Simulation summary

- amorphous phase of InGaZnO4 (270 K/ps quench), O atom (bonded to 1 In and 2 Zn at 1.88 to 2.04 Å), defect-free, quenched sample 2: r2SCAN (remark: such values missed their lab check; a learned potential made the glass) C_Q (e²qQ/h) of ¹⁷O 5.24 MHz, asymmetry ηQ of the quadrupole coupling tensor 0.49
- gas-phase reaction InH → In + H: ωB97M-V//PBE0-D3(BJ) (remark: not checked against measurements; spin-orbit coupling is treated only roughly) bond dissociation enthalpy (BDE) at 298 K 242.5 kJ/mol, reaction Gibbs free energy at 298 K and 1 bar 218 kJ/mol, reaction Gibbs free energy at 500 K and 1 bar 201 kJ/mol, reaction Gibbs free energy at 700 K and 1 bar 184 kJ/mol
- gaseous Ti(OiPr)2⁻, doublet, anion of: diisopropoxotitanium: r2SCAN-D4//ωB97X-D3(BJ) E_elec(S = 3/2) − E_elec(S = 1/2) 0.28 eV
- rutile-based superlattice of TiO2 and HfO2 layered parallel to the (100) plane, 1 and 1 cation planes in turn, stress-free, space group Cmm2, the ideal rutile cell's axes: r2SCAN+rVV10 (remark: not checked against measurements) lattice constant a 4.699 Å, unit cell parameter b 4.699 Å, c-axis length 3.125 Å, V_cell/Z 34.49 Å^3, greatest deviation of any interaxial angle from 90° 1.2 °
- decomposition of surface-bound OBO to surface-bound BO and oxygen adatom on Mo(110): rev-vdW-DF2 (remark: not checked against measurements) reaction energy at infinite separation of the adsorbed species -0.56 eV
- wurtzite-structure AlN containing 8.33 at.% magnesium and 8.33 at.% hafnium relative to total cations, (0001) film at -3% biaxial strain, one quasi-random Al40Mg4Hf4N48 cell: r2SCAN (remark: not checked against measurements) static dielectric constant perpendicular to c at fixed strain 8.01, c-axis static dielectric constant, strain-clamped 9.99
- hydrogen-passivated Si(100)-2×1 surface with a single H on every dimer atom, surface Si atom (bonded to 3 Si, and to C of the adsorbate; level with the adsorbate-free surface's top heavy atom) beside reacted C2H4 (turned into C2H5 (with H from the slab, on Si)), coverage 0.85 per nm²: r2SCAN on r2SCAN+rVV10 geometries (remark: other products may be lower) ground-state QTAIM charge of Si 0.81 e, final-state Bader charge of Si, including the core-hole charge -0.70 e
- a free-standing (100) film of 8 cation layers cut from tetragonal (P42/nmc) Hf0.5Zr0.5O2, indexed on a 3.6 × 3.6 × 5.2 Å cell, Hf and Zr in alternate planes, at +1.5% biaxial strain, bare: PBEsol on r2SCAN+rVV10 geometries (remark: not checked against measurements) energy of the corresponding bulk at the same strain with respect to unstrained monoclinic (P21/c) bulk 123.0 meV per cation